Crystal; Space group; System; Method; Remark; Result
SiI3OCH(CH3)2_ads → SiI2OCH(CH3)2_ads + I_ads on silicon-terminated TiSi2(111) with the C54 structure; -; -; harmonic transition-state theory on r2SCAN+rVV10//rev-vdW-DF2; the same calculation in rev-vdW-DF2 missed its lab check on barriers; "log10 of the forward rate constant in s⁻¹ (200 °C) 9.0; log10 of the forward rate constant in s⁻¹ (300 °C) 9.7; log10 of the forward rate constant in s⁻¹ (400 °C) 10.1; log10 of the backward rate constant in s⁻¹ (300 °C, per site at unit coverages) -0.8; log10 of the reaction probability per collision from the gas (300 °C) -2.0"
*Ir(CH2CHCH2)(CO)3 + *H → *Ir(CO)3 + *CH3CHCH2 on Ir(111); -; -; rev-vdW-DF2; "this method puts whole depositions too far uphill; a bond is so stretched that an adsorbate may be little more than its pieces; a ligand is bound by another atom than usual"; reaction energy (each species adsorbed separately) -0.06 eV
hexagonal Nb3S4; P6_3/m; DFT-r2SCAN optimised crystal structure; PBEsol; -; "ballistic conductance per area (across the (0001) plane) 0.330 ×10¹⁵ S/m²; ballistic conductance per area (across the (10-10) plane) 0.120 ×10¹⁵ S/m²; ballistic conductance per area (across the (11-20) plane) 0.120 ×10¹⁵ S/m²; ballistic conductance per area (across the (10-11) plane) 0.308 ×10¹⁵ S/m²"
amorphous InGaZnO4 (a-InGaZnO4); -; "O atom (bonded to 2 In, 1 Ga and 1 Zn; 3.65 Å from the defect) at interstitial H (charge -1; as a hydroxyl; nearest metals Zn at 2.4 Å, Ga at 2.7 Å, In at 2.8 Å, In at 2.9 Å and Zn at 3.3 Å)"; r²SCAN; "not checked against measurements; a learned potential made the glass; metals trap two of the electrons, and in HSE06 such forms are almost never as stable as charge +1; includes a lasting rearrangement of the glass; without the cell's charged background, about 0.2 eV higher per unit of positive charge; with the core hole its sign may differ"; "initial-state O 1s binding-energy shift (relative to its element's mean in the defect-free film) 0.45 eV; initial-state O 1s binding-energy shift (relative to the same atom without the defect) 0.10 eV"